Formula & Space group & System & Method & Result \\
\hline
Be & P63/mmc & -1.6% biaxial strain in the (0001) plane & DFT-PBEsol & lowest optical-branch frequency at the BZ center (negative for an imaginary mode) 477.8 cm⁻¹ \\
LaAlO$_{3}$ & P3m1 & in the unit cell of GdAlO$_{3}$ & SevenNet-0+D3(BJ) (machine-learned potential) & lowest optical-branch frequency at the BZ center (negative for an imaginary mode) 137.7 cm⁻¹ \\
GaAl6SbAs6 & Cm & - & PET-MAD-S 1.6 (machine-learned potential) & lowest optical-branch frequency at the BZ center (negative for an imaginary mode) 60.37 cm⁻¹ \\
beta1-Ni$_{3}$Si & - & biaxial ε$_{∥}$ = +1%, (001) plane & GFN1-xTB (tight binding) & lowest optical-branch frequency at the BZ center (negative for an imaginary mode) -61.95 cm⁻¹ \\
InTe & C2/m & - & PBE+D3(BJ) & lowest optical-branch frequency at the BZ center (negative for an imaginary mode) 44.47 cm⁻¹ \\
hexagonal InN & - & biaxial ε$_{∥}$ = +1.5%, (0001) plane & DFT-PBEsol & lowest optical-branch frequency at the BZ center (negative for an imaginary mode) 86.87 cm⁻¹ \\
ordered Mg$_{0.75}$Cd$_{0.25}$F$_{2}$ & Pm-3m & - & DFT-PBE & lowest optical-branch frequency at the BZ center (negative for an imaginary mode) -172.6 cm⁻¹; orientationally averaged electronic relative permittivity ε$_{r}$,∞ 2.277; long-wavelength index of refraction (isotropic average) 1.509; refractive index difference n$_{e}$ − n$_{o}$ 0.000 \\
MgZn2O3 & Imm2 & - & DFT (LDA) & lowest optical-branch frequency at the BZ center (negative for an imaginary mode) 120.7 cm⁻¹; orientationally averaged electronic relative permittivity ε$_{r}$,∞ 4.041; long-wavelength index of refraction (isotropic average) 2.010 \\
NaLiTaNbO$_{6}$ & C2 & - & DFT-PBE & lowest optical-branch frequency at the BZ center (negative for an imaginary mode) 67.85 cm⁻¹ \\
GaAl3N4 & P-43m & - & CHGNet 0.3.0 (machine-learned potential) & lowest optical-branch frequency at the BZ center (negative for an imaginary mode) 220.1 cm⁻¹ \\
ordered AlAs$_{0.75}$Sb$_{0.25}$ & Amm2 & - & DFT-PBEsol & lowest optical-branch frequency at the BZ center (negative for an imaginary mode) 51.84 cm⁻¹ \\
alpha-GeTe & R3m & biaxial ε$_{∥}$ = +0.8%, (11-20) plane & PET-OMat-S (machine-learned potential) & lowest optical-branch frequency at the BZ center (negative for an imaginary mode) 98.59 cm⁻¹ \\
CoPbH$_{3}$ & Cmcm & - & DFT (LDA) & lowest optical-branch frequency at the BZ center (negative for an imaginary mode) -31.40 cm⁻¹ \\
CoAl$_{3}$ & Pm-3m & under uniaxial strain of -1.2% in the [111] direction & SevenNet-l3i5 (machine-learned potential) & lowest optical-branch frequency at the BZ center (negative for an imaginary mode) 138.3 cm⁻¹ \\
AsPS$_{4}$ & I-4 & - & PET-OMAD-S (machine-learned potential) & lowest optical-branch frequency at the BZ center (negative for an imaginary mode) 41.37 cm⁻¹ \\
ordered Zr$_{0.5}$Hf$_{0.5}$O$_{2}$ & I-4m2 & biaxial ε$_{∥}$ = +3%, (001) plane & DFT-PBEsol & lowest optical-branch frequency at the BZ center (negative for an imaginary mode) 123.0 cm⁻¹; orientationally averaged electronic relative permittivity ε$_{r}$,∞ 4.344; long-wavelength index of refraction (isotropic average) 2.084; refractive index difference n$_{e}$ − n$_{o}$ -0.029 \\